Calculated properties

monoclinic ordered Hf0.5Ti0.5SSe (space group No. 6), neutral sulfur vacancy (next to 2 Hf and 1 Ti), 24-site supercell by r2SCAN+rVV10 (remark: doubtful) -> density of states within about 0.4 eV of the Fermi level 0.367 states/eV per atom
Mg2CuZnO4 (space group Pmmm) by PBE+U -> density of states within about 0.4 eV of the Fermi level 0.271 states/eV per atom
tetragonal Si2CGe (space group No. 115), neutral silicon on the carbon site, 32-site supercell by revPBE+D3(BJ) -> density of states within about 0.4 eV of the Fermi level 0.154 states/eV per atom
tetragonal Sr2HfRuO6 (space group No. 87), nitrogen atom occupying an oxygen lattice site (6-fold site), N doping level: 8.33% by PBEsol -> density of states within about 0.4 eV of the Fermi level 0.454 states/eV per atom, spin polarisation near the Fermi level -2.44 %, net spin moment of the cell 0.629 μB, largest spin moment on one atom 0.266 μB